At the r2SCAN+rVV10 with HSE06 band edges level, rhodium incorporated on the tungsten sublattice (Rh(W)) in 2H-tungsten(IV) selenide (remark: a charge may not be stable) shows a lower end of the stable charge-state range of -2 e. According to r2SCAN with HSE06 band edges, a chlorine interstitial (Cl(i)) in alpha-aluminium trifluoride (remark: a lower state may be missing; the guest may have taken a host atom's site) has a lower end of the stable charge-state range of -1 e. At the r2SCAN with HSE06 band edges level, a copper interstitial (Cu(i)) in zeta-diniobium pentoxide (remark: a lower state may be missing) shows a lower end of the stable charge-state range of 0.00 e. At the DD-RSH-CAM level, magnesium on a lattice site (Mg(Ge)) in diamond-cubic germanium (remark: a further charge may be stable; a charge may not be stable; this method missed its lab check) shows a lower end of the stable charge-state range of -2 e. According to HSE, sulfur incorporated on the oxygen sublattice (S(O)) in monoclinic hafnium(IV) oxide (4e site, 3 Hf + 1 O neighbors, mean distance 2.19 Å) (remark: a further charge may be stable; a charge may not be stable) has a lower end of the stable charge-state range of -2 e. At the DD-RSH-CAM level, potassium incorporated on the tungsten sublattice (K(W)) in 2H-tungsten(IV) sulfide (P63/mmc, hexagonal) (remark: a charge may not be stable; a lower state may be missing) shows a lower end of the stable charge-state range of -3 e. According to HSE, Pt on Zr's site in ZrO2 (P42/nmc) (remark: a further charge may be stable) has a lower end of the stable charge-state range of -4 e. At the r2SCAN with HSE06 band edges level, a chromium interstitial (Cr(i)) in cubic boron monoarsenide (F-43m, cubic) (remark: a lower state may be missing; a further charge may be stable) shows a lower end of the stable charge-state range of 0.00 e. At the HSE level, interstitial Ti in AlSb (F-43m) (remark: a lower state may be missing; this method missed its lab check) shows a lower end of the stable charge-state range of 0.00 e. According to r2SCAN with HSE06 band edges, oxygen incorporated on the nitrogen sublattice (O(N)) in YAl3N4 (Cm, monoclinic) (ordered alloy, Wyckoff position 2a, neighbors: 2 Al + 2 Y, mean distance 1.99 Å) (remark: a further charge may be stable; this method missed its lab check) has a lower end of the stable charge-state range of 0.00 e. At the r2SCAN with HSE06 band edges level, iridium incorporated on the tin sublattice (Ir(Sn)) in cassiterite (tin(IV) oxide) shows a lower end of the stable charge-state range of 0.00 e. According to DD-RSH-CAM, a cobalt interstitial (Co(i)) in monoclinic gallium sesquioxide (remark: a lower state may be missing; a further charge may be stable; this method missed its lab check) has a lower end of the stable charge-state range of 0.00 e. At the DD-RSH-CAM level, silicon incorporated on the titanium sublattice (Si(Ti)) in tetragonal perovskite barium metatitanate (remark: the perfect host is probably unstable at 0 K) shows a lower end of the stable charge-state range of 0.00 e. At the HSE level, a tungsten interstitial (W(i)) in LiNbO3-type lithium metatantalate (remark: a lower state may be missing; a further charge may be stable; this method missed its lab check) shows a lower end of the stable charge-state range of 0.00 e. At the DD-RSH-CAM level, molybdenum incorporated on the tantalum sublattice (Mo(Ta)) in B-ditantalum pentoxide (remark: a charge may not be stable) shows a lower end of the stable charge-state range of -3 e. According to HSE, As on Zn's site in ZnTe (F-43m) (remark: a charge may not be stable; a further charge may be stable) has a lower end of the stable charge-state range of -3 e. At the DD-RSH-CAM level, interstitial Al in zinc-blende GaAs (F-43m) (remark: a lower state may be missing; this method missed its lab check) shows a lower end of the stable charge-state range of 0.00 e. At the DD-RSH-CAM level, platinum incorporated on the aluminum sublattice (Pt(Al)) in GaAl7N8 (Cm, monoclinic) (atomically ordered alloy, substitution at the 2a Wyckoff site, 4 neighbouring N atoms, average site–N distance 1.90 Å) shows a lower end of the stable charge-state range of -3 e. At the HSE level, phosphorus incorporated on the antimony sublattice (P(Sb)) in orthorhombic diantimony triselenide (Wyckoff 4c, CN = 6 (Se), d_avg = 2.95 Å) (remark: a charge may not be stable; a further charge may be stable) shows a lower end of the stable charge-state range of -2 e. According to r2SCAN with HSE06 band edges, tungsten incorporated on the cadmium sublattice (W(Cd)) in zinc-blende cadmium monosulfide (remark: a further charge may be stable) has a lower end of the stable charge-state range of 0.00 e. At the HSE level, chlorine incorporated on the antimony sublattice (Cl(Sb)) in zinc-blende gallium(III) antimonide (remark: a charge may not be stable; a further charge may be stable) shows a lower end of the stable charge-state range of -2 e. At the DD-RSH-CAM level, niobium incorporated on the silicon sublattice (Nb(Si)) in alpha-trisilicon tetranitride (Wyckoff 6c, CN = 4 (N), d_avg = 1.74 Å) (remark: the carriers may be the host's own; a charge may not be stable; a further charge may be stable; this method missed its lab check) shows a lower end of the stable charge-state range of -4 e. According to DD-RSH-CAM, a carbon interstitial (C(i)) in zinc-blende aluminium arsenide (remark: a lower state may be missing; this method missed its lab check) has a lower end of the stable charge-state range of -2 e. At the HSE level, iron incorporated on the scandium sublattice (Fe(Sc)) in ScAl7N8 (Cm, monoclinic) (chemically ordered alloy) (remark: this method missed its lab check) shows a lower end of the stable charge-state range of -1 e. At the HSE level, a chlorine interstitial (Cl(i)) in 1T-hafnium(IV) sulfide (P-3m1, trigonal) (remark: a lower state may be missing; this method missed its lab check) shows a lower end of the stable charge-state range of -1 e. At the r2SCAN with HSE06 band edges level, silver incorporated on the silicon sublattice (Ag(Si)) in zinc-blende GeSi (remark: a charge may not be stable) shows a lower end of the stable charge-state range of -2 e. At the DD-RSH-CAM level, silicon incorporated on the tellurium sublattice (Si(Te)) in hexagonal molybdenum(IV) telluride (remark: a lower state may be missing) shows a lower end of the stable charge-state range of -1 e. According to DD-RSH-CAM, a chlorine interstitial (Cl(i)) in tetragonal perovskite lead(II) titanate (remark: a lower state may be missing; the guest may have taken a host atom's site; a further charge may be stable; this method missed its lab check) has a lower end of the stable charge-state range of -1 e. According to HSE, interstitial As in h-BN (P63/mmc) (remark: a lower state may be missing; a further charge may be stable; this method missed its lab check) has a lower end of the stable charge-state range of -2 e. According to r2SCAN with HSE06 band edges, copper incorporated on the magnesium sublattice (Cu(Mg)) in magnesium aluminium oxide spinel (remark: a further charge may be stable; this method missed its lab check) has a lower end of the stable charge-state range of -1 e. According to HSE, nickel incorporated on the aluminum sublattice (Ni(Al)) in InAl7N8 (Cm, monoclinic) (atomically ordered alloy, substitution at the 2a Wyckoff site, 4 neighbouring N atoms, average site–N distance 1.91 Å) (remark: a charge may not be stable; this method missed its lab check) has a lower end of the stable charge-state range of -2 e. At the HSE level, magnesium incorporated on the aluminum sublattice (Mg(Al)) in Al7BN8 (Cm, monoclinic) (alloy with ordered site occupancy, 4b crystallographic site with 4 adjacent nitrogen atoms, 1.90 Å away on average) (remark: a lower state may be missing; not checked against measurements) shows a lower end of the stable charge-state range of -1 e.